Within optB88-vdW, a neutral Pt monovacancy (V_Pt) (site 2 of 2) in MgPt4ScSi2 (#38) (periodic cell with 24 atoms) is found to have a density of states within about 0.4 eV of the Fermi energy of 0.358 states/eV per atom.